First-principles data

Crystal  Case  Theory  Remark  Shift of the mean ΔBE (O 1s − In 3d) from its value in crystalline In<sub>2</sub>O<sub>3</sub> [eV]  Change in the site-averaged binding-energy spacing ΔE<sub>B</sub>(O 1s − Ga 2p) on going from crystalline β-Ga<sub>2</sub>O<sub>3</sub> to the sample [eV]  Shift of the mean ΔBE (O 1s − Zn 2p) from its value in crystalline ZnO [eV]
amorphous InGaZnO4  defect-free, quenched sample 1  LAK ΔSCF on r2SCAN geometries  such values missed their lab check; a learned potential made the glass  0.09  -0.28  -0.28